{"formula": "boron impurity in a cavity of the amorphous Ti0.50Ge0.50 overlayer at its contact with the germanium substrate (site 1, neighbouring 3 Ti and 5 Ge, sample 2)", "xc": "r²SCAN", "volume added by the dopant [Å³]": 6.41, "energy left once the dopant is taken out [eV]": 0.00035, "volume change left once the dopant is taken out, in size [Å³]": 0.061}
{"formula": "O hopping along Ge(for Si⁴⁺)-CH2(for O)-Si⁴⁺ in amorphous SiO2, model G (across 21: Si-O-Si 130°)", "xc": "HSE06 (VASP, on relaxed structures)", "energy change in the hop [eV]": -0.991, "migration barrier [eV]": 2.50}
{"formula": "Se substituting for Si in the film (site 2, 1 Ge and 3 Si neighbors) of the amorphous Ti0.50(Si,Ge)0.50/Si0.5Ge0.5 contact (sample 7)", "xc": "PET-MAD (a learned potential, unrelaxed)", "segregation energy from the bulk [eV]": -1.34}
{"formula": "(11-22) grain boundary in ruthenium with oxygen replacing the host atom at the more open site", "xc": "PET-MAD (a learned potential)", "segregation energy per defect [eV]": -0.227, "excess volume [Å]": 0.570}
{"formula": "substitutional Sb on Si site 3 of plane 5, with 4 Si nearest neighbors, in wide sample 3 of an amorphous Ti0.50Si0.50 contact to Si", "xc": "a tunnelling model on r2SCAN (VASP, relaxed)", "log10 of the contact resistivity in Ω cm²": -9.49}
{"formula": "Σ9(114) grain boundary in Mo (structure 2) with C at interstitial site 1", "xc": "PET-MAD (a learned potential)", "segregation energy per defect [eV]": -1.55, "boundary energy [J/m²]": 1.02, "excess volume [Å]": 0.348}
{"formula": "Se hopping along Si⁴⁺-O-Al(for Si⁴⁺) in amorphous SiO2, model B (across 2: Si-O-Si 117°)", "xc": "r2SCAN (VASP, relaxed)", "energy change in the hop [eV]": -1.41, "migration barrier [eV]": 0.131}
{"formula": "Al migration along Si²⁺–O–Ge (Ge on the Si⁴⁺ site) at the Si(001)/SiO2 interface (model B, across 21, Si–O–Si bond angle 150°)", "xc": "HSE", "energy change in the hop [eV]": -0.704, "migration barrier [eV]": 0.453}